First-principles data

PbSn3O8 in No. 10, bands: hse06, direction: fastest, kelvin: 300, field: 300, length: 50, deformation: 0.9; ensemble Monte Carlo (on r2SCAN's valleys corrected by HSE06, with an input set by hand) (remark: with an input chosen by hand); peak drift velocity v_p of electrons 2.86 10⁷ cm/s; field required for 90% of maximum electron velocity 180 kV/cm; electron drift velocity at 300 kV/cm 2.79 10⁷ cm/s; mean electron energy ⟨E⟩ (F = 300 kV/cm) 0.843 eV; electron v_avg from x = 0 to 50 nm under an applied field of 300 kV/cm 3.18 10⁷ cm/s; electron mobility parallel to the electric field (Monte Carlo) 440 cm²/Vs